First-principles data

Calculations on the elementary step Rh(hfac)(CO)2* → Rh(CF3C(O)CC(CF3)O)(CO)2* + H* on Al-precovered Rh(211) (5.6 Al/nm²) (1.78 nm² cell, hfac: hexafluoroacetylacetonate) with optB88-vdW//rev-vdW-DF2 (remark: the same calculation in rev-vdW-DF2 missed its lab check on clean surfaces' barriers; it may split as it lands; the barrier may be too low, as DFT didn't follow the whole path) yield a reaction barrier measured from the adsorbed reactant of 2.34 eV.

Calculations on the elementary step SiH3N(CH3)2* → SiH2N(CH3)2* + H* on NiSi(111) (Ni/Si termination) precovered with 1.9 cyclopentadienyl (Cp) per nm² (surface cell area 1.54 nm²) with r²SCAN+rVV10//rev-vdW-DF2 (remark: the same calculation in rev-vdW-DF2 missed its lab check on clean surfaces' barriers; the saddle has no imaginary mode on a rigid slab; the saddle is mainly another motion than the bond's breaking; the clean surface's cell may differ in width; the clean surface's value is doubtful) yield a change in apparent activation energy relative to the clean surface, both measured from the gas phase of 0.56 eV.